First-principles data

[DD-PBE0 + transition-state theory with r²SCAN prefactors] H at an interstitial site in amorphous In-Ga-Mg oxide (In:Ga:Mg = 1:1:1 at. ratio), 154-atom model no. 4 (remark: a learned potential made the glass; the activation energy is too high, to judge by measurements on In-Ga-Zn oxides): activation energy of the defect's diffusivity (charge +1, 100 to 400 °C) = 1.45 eV, log10 of the diffusivity's Arrhenius prefactor in cm²/s (charge +1, 100 to 400 °C) = -0.5